Formula & Space group & System & Theory & Remark & Result \\
\hline
a single Mn adatom on Cu(110) & - & - & transition-state theory on RPBE with r2SCAN+rVV10's prefactor & the same calculation in r2SCAN+rVV10 missed its lab check on barriers & adatom hop rate per path along the easy diffusion direction at 25 °C 8e+09 s⁻¹; adatom hop rate per path along the easy diffusion direction at 100 °C 2.4e+10 s⁻¹; adatom hop rate per path along the easy diffusion direction at 250 °C 8.5e+10 s⁻¹ \\
Si(111), with one OH on each top Si atom & - & band of the rock of CH3 bonded to Si (mixed with the antisymmetric Si-C stretch of CH3 bonded to Si; the 2nd highest in wavenumber of 3 such; 2 modes per cell) at the reacting site after the step O-H* + SiMe3(NMe2) → O-SiMe3* + HNMe2, 1.2 nm² cell & GGA-PBEsol & not checked against measurements; an idealized termination; the product may have lower forms & surface-normal component of the infrared intensity per cell 0.2 km/mol \\
reaction SiH2I2* → SiH2I* + I* on Co/Si-terminated CoSi(100) precovered with 5.1 I per nm² & - & cell cross-section 1.17 nm^2 & harmonic transition-state theory on r2SCAN+rVV10//rev-vdW-DF2 & the same calculation in rev-vdW-DF2 missed its lab check on clean surfaces' barriers; the layer rearranges into a higher form than its reference, and a lower one may exist; the search may have missed a lower arrangement of the layer; only an estimate, as no saddle converged; the slab's lower magnetic state isn't used & log10(k_rev/s⁻¹) at 300 °C, per site at unit coverages 8.0 \\
Si–N bond scission by aqueous HF/H3PO4 in the SiN_x model cluster Si(NH2)F2-NHSiH3 & - & extra explicit H2O: 3, etchant: 1 mol/L, preassociated, mechanism: associative & LC-ωPBE-D3(BJ)/SMD//B3LYP-D4 & this method missed its lab check; no saddle was found, so a constrained structure stands in for it; in ωB97M-V/SMD it lies below a neighboring minimum, so is no barrier from that side & relative Gibbs energy of TS4 (Si-O bond breaking, 25 °C, separated reactants set to zero) -22.5 kJ/mol \\
hydrogenated amorphous silicon carbonitride (SiCN:H) with 21% H (modelled as Si46N32C26H28) & - & reaction Si-H + H2 → Si-H + H2 of one molecule with one Si-H bond, at one 1.49 Å bond picked as typical, with the attacked Si bonded to 1 H, 2 N and 1 C, and the leaving H to 1 Si & PBE0-D3(BJ) on r2SCAN+rVV10 geometries & not checked against measurements; the glass is a bond-switching model; this glass's gap and easiest reactions may be those of defects & reactant complex energy with respect to the isolated molecule and the empty glass -0.17 eV \\
V2N & P-31m & F diffusing interstitially, highest-energy TS for 3D migration, F coordination: 5 V + 3 N & r²SCAN & - & minimum F-V distance 1.92 Å; minimum F-N distance 2.14 Å; F offset from the nearest ideal V position 1.45 Å; F jump distance 3.13 Å \\
bare Ge(100), with buckled dimers (p(2×2)) & - & surface Ge atom (bonded to 4 Ge, and to Zr of the adsorbate; 1.7 Å below the adsorbate-free surface's top heavy atom) beside the adsorbed product of the step ZrCl4 → ZrCl3* + Cl*, coverage 0.78 per nm² & r2SCAN on r2SCAN+rVV10 geometries & the product may have lower forms & atoms-in-molecules (AIM) charge on Ge in the ground state -0.13 e; atoms-in-molecules (AIM) charge on Ge with the core vacancy present and its charge counted -0.45 e \\
bulk AlF3 crystal & R-3c & etch reaction AlF3(s) + 2 PEt3(g) → AlF3(PEt3)2(g) & RPBE//r2SCAN+rVV10 & only r2SCAN+rVV10 has a lab check's verdict & net reaction energy per atom removed 0.27 eV \\
the aqueous cleavage of the Ti-O bond of Ti(OSiH3)2(OH)-OSiH3 (a cluster model of a silicate of Ti) by HCl & - & 3 further explicit waters, etchant at 1 mol/L, its parts already together, a path on which the metal first binds the new group & PBE0-D3(BJ)/SMD//B3LYP-D4 & this method missed its lab check; the change with temperature is unreliable; the metal has fewer neighbors than in many solids, so may react far more easily than its film; the metal may hold too few waters; ωB97M-V's barriers on metals are below measured ones; forms with a further bridge, which can be much lower, were left out & log10 of the Eyring rate constant per bond (s⁻¹) at 80 °C and 1 M preassociated etchant 5.5 \\
HfZrO4 & Pc & C on O's site next to Sc on Hf's site, polar orthorhombic phase, Hf and Zr in alternate (001) planes, charge +1, on the O site with 2 Hf at 2.04 to 2.13 Å and 1 Zr at 2.17 Å, atom: C with 2 O at 1.44 to 1.56 Å, 1 Zr at 2.17 Å, 1 Sc at 2.24 Å and 1 Hf at 2.37 Å, part of the defect & PBEsol ΔSCF on r2SCAN geometries & such values missed their lab check; the ground state's spin is unsure & ΔEB(C 1s) relative to C_O (q = -2) 4.96 eV \\
gaseous TeH(NEt2)⁻ & - & doublet, in loosely held pieces, anion of: (diethylamido)hydridotellurium & ωB97X-D3(BJ) & - & shortest Te–H distance 1.663 Å; Te–N separation 4.562 Å \\
AlN & - & substitutional Ni on the Al site, charge +1, spin 1, about C3v symmetry, nucleus: Al with 4 N at 1.88 to 1.90 Å, 3.14 Å from the atom with the most spin, mean of 6 alike & PBEsol on HSE06 geometries & may be spin-contaminated; the sign means little, as η is near 1 & ²⁷Al nuclear quadrupole coupling constant (NQCC) 2.30 MHz \\
amorphous In-Zn-O with In:Zn = 1:5 & - & O atom (of a hydroxyl; neighbours Zn at 1.99 Å (which has 4 O), Zn at 2.15 Å (4 O), Zn at 2.18 Å (5 O); H at 0.997 Å; 1.0 Å from the defect) at interstitial H (charge +1; as a hydroxyl; nearest metals Zn at 2.2 Å, Zn at 2.4 Å, Zn at 2.6 Å, Zn at 2.7 Å and In at 2.8 Å), broadened by 1 eV, energy scale aligned to the experimental peak of ZnO & r2SCAN with a full core hole & such values missed their lab check; a learned potential made the glass & rising-edge energy at 0.25 Mb in the O K-edge absorption spectrum 533.60 eV; normalized first moment of the O K-edge XAS spectrum over 528–548 eV 539.29 eV; O K-edge XANES peak energy (peak 1 of 2) 536.9 eV; O K-edge absorption peak energy (2nd of 2 peaks) 539.5 eV \\
Mo3Al & Pm-3n & substitutional Sb on the Mo site, element-rich limits at μi = μi(pure element) or where a vacancy formation energy reaches zero, other compounds neglected & r²SCAN & not checked against measurements & Sb impurity formation energy in the Mo-rich limit, referenced to bulk Sb 2.54 eV; Sb impurity formation energy in the Al-rich limit, referenced to bulk Sb 2.20 eV \\
aniline adsorbed on bare IrO2(110) & - & coverage 0.83 per nm², intact & vdW-DF2 & the thin slab distorts & shortest bond from adsorbate N to surface Ir 2.21 Å \\
amorphous In-Zn oxide (In:Zn = 5:1) & - & H atom (of a hydroxyl; nearest O at 1.002 and 1.64 Å; its O has In at 2.22 Å (which has 5 O), In at 2.26 Å (5 O), In at 2.27 Å (6 O)) at interstitial H (charge +1; as a hydroxyl; nearest metals In at 2.5 Å, In at 2.6 Å, In at 2.7 Å, In at 2.8 Å and Zn at 2.9 Å) & r²SCAN & such values missed their lab check, which had only other elements; a learned potential made the glass & ²H QCC (C_Q) 0.188 MHz; EFG asymmetry parameter η 0.05 \\